First-principles data

- ZnCrPO5 in No. 2, neutral lithium interstitial defect (Li_i), 32 atoms/cell: r2SCAN (remark: doubtful: the moment doesn't fit the electron count, so bands are partly filled on this k-mesh) theoretical largest gap near EF 1.774 eV, theoretical HOMO-LUMO energy gap ΔEHL 0.000 eV
- Al2Ga2Se4TeS in P1: PET-OMat-S+D3(BJ) (machine-learned potential) E_f -0.64 eV per atom
- ZrCoPt2, slab cut parallel to the (100) plane, ~8 Å thick ({110} of the parent tetragonal lattice): r2SCAN near-Fermi-level density of states (DOS, window half-width ≈ 0.2 eV) 0.703 states/eV per atom, spin polarisation in the vicinity of the Fermi level -27.02 %, largest local spin magnetic moment μ_spin 2.096 μB
- Bi2Te2Se in No. 11, (010) face, 8.7 Å thick: r2SCAN surface energy 0.20 J/m^2
- AcPtI, neutral vacancy on the platinum sublattice (V_Pt) in a sheet, 24 atoms/cell: HSE06 EA 4.24 eV
- RhTeCl, neutral chlorine-on-tellurium antisite (Cl_Te) in a sheet, 36 atoms/cell: PBEsol theoretical largest gap near EF 0.944 eV, theoretical HOMO-LUMO energy gap ΔEHL 0.000 eV
- Ru in R-3m: rev-vdW-DF2 near-Fermi-level density of states (DOS, window half-width ≈ 0.2 eV) 0.890 states/eV per atom, average Fermi velocity 5.367 10⁵ m/s
- Pt5Ni, slab cut parallel to the (010) plane, thickness of about 12 Å, with substitution of the outermost Pt by Pd: PBEsol work function φ 5.14 eV
- MgMnCr4Se8 in No. 216, neutral magnesium self-interstitial (Mg_i), 28-atom host supercell, chemical potentials taken from the elemental phases: PBEsol energy of formation 0.11 eV
- Sr2Rh, slab cut parallel to the (111) plane, ~8 Å thick: PBEsol work function φ 2.40 eV
- InMnF3 in No. 40, (100) face, 8.1 Å thick: HISS (remark: not the ground state; doubtful: the result may have an error that comes from the set-up or the analysis) largest local spin magnetic moment μ_spin 4.339 μB
- orthorhombic CaZrO3: LDA theoretical largest gap near EF 3.934 eV, theoretical HOMO-LUMO energy gap ΔEHL 3.934 eV
- Mo5RuAgAl in Pmm2: HSE06 (remark: doubtful: the average over energy may be far from the value at the Fermi level itself, and can even change the other way) near-Fermi-level density of states (DOS, window half-width ≈ 0.4 eV) 0.471 states/eV per atom
- TiCl2 in No. 42, titanium-site niobium (Nb_Ti), sublattice concentration 1/12: r2SCAN+D3(BJ) a 3.242 Å, lattice constant b 12.63 Å, lattice constant c 5.604 Å, doped-site bond distance d_avg, averaged over the 6 nearest neighbours 2.496 Å, volume change per atom 0.106 %
- TeSe2, neutral Se vacancy in a sheet, 36-atom cell: PBEsol VBM depth below vacuum 5.33 eV
- WCrO4 in No. 65, (010) face, 6.7 Å thick: r2SCAN (remark: not the ground state) near-Fermi-level density of states (DOS, window half-width ≈ 0.2 eV) 0.254 states/eV per atom, spin polarisation in the vicinity of the Fermi level 79.74 %, largest local spin magnetic moment μ_spin 2.845 μB
- SC16 GaAs, gallium-site phosphorus (P_Ga), sublattice concentration 1/16: TM (remark: doubtful: it includes the strain energy of another functional's geometry) substitution energy 1.46 eV
- Ag2Cu5 in No. 139, (001) face, 11.9 Å thick: PET-OMat-S (machine-learned potential) surface energy 0.84 J/m^2
- chalcostibite CuSbS2 in Pnma, Mn substituting for Sb, 1 in 8: r2SCAN a 6.109 Å, lattice constant b 3.770 Å, lattice constant c 14.31 Å, doped-site bond distance d_avg, averaged over the 3 nearest neighbours 2.425 Å, volume change per atom -1.896 %
- Cd4HgSeTe4 in No. 8, (010) face, 4.5 Å thick: HSE06 avg. NN distance rNN 2.706 Å, film thickness t from the outermost nuclear positions 2.881 Å, minimum distance between any two atoms 2.580 Å
- ScGeTe3, tellurium-site iodine (I_Te) (next to 3 Ge and 3 Sc) in a sheet, sublattice concentration 1/12: r2SCAN+SOC near-Fermi-level density of states (DOS, window half-width ≈ 0.4 eV) 0.387 states/eV per atom
- Hf6AlInP2 in No. 38: r2SCAN atomic volume 20.2 A^3/atom
- WRhCo2 in No. 38, neutral tungsten-on-rhodium antisite (W_Rh), 32 atoms/cell: HSE06 near-Fermi-level density of states (DOS, window half-width ≈ 0.4 eV) 0.398 states/eV per atom, spin polarisation in the vicinity of the Fermi level 5.00 %, total magnetization of the cell 19.32 μB, largest local spin magnetic moment μ_spin 1.835 μB
- C14 TiZn2 in P63/mmc: r2SCAN near-Fermi-level density of states (DOS, window half-width ≈ 0.4 eV) 0.432 states/eV per atom, spin polarisation in the vicinity of the Fermi level -3.01 %, largest local spin magnetic moment μ_spin 1.212 μB